| compound | space group | theory | PDOS(EF) of yttrium 4d orbitals per eV per atom of Y | PDOS(EF) of rhodium 4d orbitals per eV per atom of Rh | PDOS(EF) of phosphorus 3p orbitals per eV per atom of P |
|---|---|---|---|---|---|
| Y2RhP | Amm2 | r2SCAN meta-GGA | 0.11 | 0.16 | 0.092 |